DFT results

compound, space group, system, theory, remark, electronic DOS in a window of about ±0.4 eV centered on the Fermi energy [states/eV per atom]
TiCu5, F-43m, "substitutional vanadium on the Ti site, substituted fraction x = 1/4", GGA-PBEsol, "doubtful: the average over energy may be far from the value at the Fermi level itself, and can even change the other way", 0.648
NbVMo8Si6, C2, "neutral Si vacancy defect (Va(Si)) (next to 8 Mo, 1 Nb and 1 V), 32 atoms per supercell", r²SCAN, -, 0.623
HfGe, Fm-3m, -, N12, -, 0.274
pyrite-type RuO2, -, "substitutional W on the Ru site (WRu), substituted fraction x = 1/8", DFT-LDA, -, 0.604